DFT results

| formula | system | theory | ruthenium height increase Δh at 13.99 fs [Å] | ruthenium height increase Δh at 27.19 fs [Å] | ruthenium height increase Δh at 42.59 fs [Å] | ruthenium height increase Δh at 57.99 fs [Å] | ruthenium height increase Δh at 77.79 fs [Å] | ruthenium height increase Δh at 104.19 fs [Å] |
|---|---|---|---|---|---|---|---|---|
| Ru(0001), with a full layer of H in fcc hollows | recoil ejection of Ru from the surface, kick along the outward normal to the Ru atom, which has 9 Ru-Ru and 3 Ru-H bonds to the surface and lies 1.04 Å below the highest atom, 1.01 nm² cell at 0 K, one trajectory after a recoil of 8.639 eV | r2SCAN molecular dynamics | 0.55 | 1.03 | 1.55 | 2.01 | 2.51 | 3.03 |